DFT results

MgPbSe2 [R3m], (11-20) surface, 6.0 Å film by sX-LDA => electron affinity 3.50 eV